At the r²SCAN+rVV10 level, monoclinic ClF2GeK (#11) shows a volume of 21.1 Å3/atom.